{"formula": "CaIrGa3", "sg": "I4mm", "xc": "DFT (PBEsol)", "calculated band gap [eV]": 0.00}